Crystal & Symmetry & Case & Method & Remark & Frequency of the lowest Γ-point optical mode (negative values denote imaginary frequencies) [cm⁻¹] \\
\hline
VNbCN & P-6m2 & - & PET-MAD-S 1.6 (machine-learned potential) & - & 192.6 \\
Co3AlSnS2 & R-3m & - & PET-OMat-S (machine-learned potential) & - & 92.21 \\
Ag6O2ClI & P4/mmm & - & MACE-MPA-0 (machine-learned potential) & - & 23.40 \\
CuAu-ordered CuInSe2 & - & P = 1 GPa & GGA-PBEsol & doubtful & 33.77 \\